compound & space group & case & method & remark & result \\
\hline
ordered Cd₀.₂Zn₀.₈S₀.₂Se₀.₈ & I-4m2 & - & DFT-PBEsol & - & C13 54.29 GPa; C33 87.75 GPa; C44 33.73 GPa; ν_VRH 0.326; polycrystalline longitudinal elastic wave velocity vl 4.334 km/s; transverse wave speed cT in a polycrystalline solid 2.202 km/s \\
Au₃NiIn₂ & P3m1 & - & DFT-HSE06 & doubtful: it includes the strain energy of another functional's geometry & E_form 0.03 eV/atom \\
W₂Co₃Ni₃ & R32 & +2.25% biaxial strain parallel to (0001) & DFT-r2SCAN & - & relative change in the (0001) interplanar spacing -2.138 % \\
ordered Zn₀.₅Hg₀.₅Se₀.₅Te₀.₅ & Pmm2 & - & Stillinger-Weber (force field) & without LO-TO splitting & highest optical phonon frequency at Γ 302 cm⁻¹ \\
ordered Y₂CoIn₀.₅Ga₁.₅ & Cm & ε_[010] = +1.5%, uniaxial & DFT (LDA) & - & average DOS within approximately ±0.2 eV of the Fermi level 0.939 states/eV per atom \\
CoFe & R-3m & - & DFT (LDA) & doubtful: it includes the strain energy of another functional's geometry & ΔE (vs. C2/m phase) 127.7 meV atom⁻¹ \\
TiMo₃W₂PtIr & Pm & - & r2SCAN+SOC & - & average DOS within approximately ±0.2 eV of the Fermi level 0.923 states/eV per atom \\
Sc₄As₂SbSe & P2/m & +1.2% biaxial strain parallel to (001) & DFT-r2SCAN & - & distance from As to its farthest first-shell neighbor 2.770 Å; relative change in the (001) interplanar spacing -0.918 % \\